Simulation summary

## K3PaPu3Se8 (potassium protactinium plutonium selenide) in R-3m
r²SCAN+rVV10 shifted to the HSE06 gap results
real part of the refractive index at 589 nm with the electric field perpendicular to c: 2.76
refractive index for 589 nm light polarised parallel to the c-axis: 2.16

## CaSc2Te4 (calcium scandium telluride) in Cmcm
r²SCAN+rVV10 results
electric field gradient Vzz at Ca: 2.34 ×10²¹ V/m²
EFG asymmetry (Ca): 0.37
magnitude of CQ(Ca): 2.31 MHz
highest pure quadrupole resonance frequency of calcium: 0.488 MHz
electric field gradient Vzz at Sc: -1.73 ×10²¹ V/m²
EFG asymmetry (Sc): 0.16